CaZn2Si2 (I4/mmm) | DFT-r2SCAN | calculated band gap 0.00 eV